We ran ωB97M-V/C-PCM//B3LYP-D4 on silicon oxidation by aqueous H₂O₂ in the cluster approximation (Si-Si bond of SiH₂(SiH₃)-SiH₃) (stepwise oxidation mechanism, 6 additional explicit waters, etchant concentration 1 mol/L) (remark: this method missed its lab check; the change with temperature is unreliable) and found that its decadic logarithm of the Eyring–Polanyi rate per bond in s⁻¹ at 80 °C with etchant at 1 mol dm⁻³ is -8.4.

We ran r2SCAN-D4/SMD//B3LYP-D4 on acid hydrolysis of the Ge–Si bond in the SiGe cluster model GeH₃-SiH₃ by aqueous H₃O⁺ (3 more waters included explicitly, 1 mol dm⁻³ etchant, proceeds directly with no adduct) (remark: this method missed its lab check; the change with temperature is unreliable; ωB97M-V's barriers for Ge and SiGe are far above those from measured etch rates) and found that its decadic logarithm of the Eyring–Polanyi rate per bond in s⁻¹ at 80 °C with etchant at 1 mol dm⁻³ is -16.3 and its decadic logarithm of the Eyring–Polanyi rate per bond in s⁻¹ at 160 °C with etchant at 1 mol dm⁻³ is -12.4.

We ran PBE0-D3(BJ)/SMD//B3LYP-D4 on silicon native-oxide cluster Si(OSiH₃)(SiH₃)₂-H: Si-H cleavage by aqueous OH⁻ with N(CH₃)₄⁺ (with 3 extra water molecules treated explicitly, 1 mol L⁻¹ preassembled etchant, via an associative pathway) (remark: this method missed its lab check; the change with temperature is unreliable; rough, as its top isn't a saddle) and found that its log₁₀(k_TST/s⁻¹) per bond (80 °C, [preassociated etchant] = 1 M) is 5.9.

When the aqueous cleavage of the Zr-O bond of Zr(OH)3-OSi(OH)3 (a cluster model of a silicate of Zr) by H2O2 (keeping its O-O bond) (3 further explicit waters, etchant at 1 mol/L, a path on which the metal first binds the new group) is calculated with LC-ωPBE-D3(BJ)/SMD//B3LYP-D4 (remark: this method missed its lab check; the change with temperature is unreliable; the metal has fewer neighbors than in many solids, so may react far more easily than its film; the metal may hold too few waters; ωB97M-V's barriers on metals are below measured ones; forms with a further bridge, which can be much lower, were left out), the decadic logarithm of the Eyring–Polanyi rate per bond in s⁻¹ at 80 °C with etchant at 1 mol dm⁻³ is 4.5.

We ran r2SCAN-D4/SMD//B3LYP-D4 on the aqueous cleavage of the Si-Br bond of Si(SiH3)3-Br (a cluster model of silicon after a halogen's etch) by HF2⁻ (4 further explicit waters, etchant at 1 mol/L, associative path) (remark: this method missed its lab check; the change with temperature is unreliable; rough, as its top isn't a saddle) and found that its decadic logarithm of the Eyring–Polanyi rate per bond in s⁻¹ at 80 °C with etchant at 1 mol dm⁻³ is 8.1.

We ran LC-ωPBE-D3(BJ)/SMD//B3LYP-D4 on the aqueous cleavage of the Si-C bond of SiH-CH2 at a corner of the cage Si4(CH2)6, whose other corners bear H (a cluster model of SiC) by acid hydrolysis with H3O⁺ (explicit solvation by 3 extra waters, 1 molar etchant, dissociative channel) (remark: this method missed its lab check; the change with temperature is unreliable; probably too high, as the hydronium must stay beside the bond) and found that its decadic logarithm of the Eyring–Polanyi rate per bond in s⁻¹ at 80 °C with etchant at 1 mol dm⁻³ is -15.0 and its decadic logarithm of the Eyring–Polanyi rate per bond in s⁻¹ at 160 °C with etchant at 1 mol dm⁻³ is -11.4.

When the oxidation of the Ge–Ge bond in the germanium cluster model Ge(OH)F₂–GeH₃ by HO₂⁻ in aqueous solution (stepwise oxidation mechanism, 3 additional explicit waters, etchant concentration 1 mol/L) is calculated with LC-ωPBE-D3(BJ)/SMD//B3LYP-D4 (remark: this method missed its lab check; the change with temperature is unreliable; B3LYP-D4 and ωB97M-V disagree, so the saddle may be misplaced; ωB97M-V's barriers for Ge and SiGe are far above those from measured etch rates), the decadic logarithm of the Eyring–Polanyi rate per bond in s⁻¹ at 80 °C with etchant at 1 mol dm⁻³ is -6.3.

When Si-Si scission by F⁻(aq) (Si model cluster: Si(OH)₃-SiF₃) (3 additional explicit water molecules, 1 M etchant, associative mechanism) is calculated with ωB97M-V/C-PCM//B3LYP-D4 (remark: this method missed its lab check; the change with temperature is unreliable), the decadic logarithm of the Eyring–Polanyi rate per bond in s⁻¹ at 80 °C with etchant at 1 mol dm⁻³ is 8.6.